Computed values

We ran PW91 on Al2PAs (P-4m2) (P-4m2 order with 67% unlike pairs) and found that its E_rel (reference: P-4m2 ordering, 22% unlike pairs) is 1.001 meV/atom.
When AlGaP2 (P-4m2) (P-4m2 order with 67% unlike pairs) is calculated with rSCAN (remark: doubtful: it includes the strain energy of another functional's geometry), the E_rel (reference: P-4m2 ordering, 22% unlike pairs) is 2.129 meV/atom.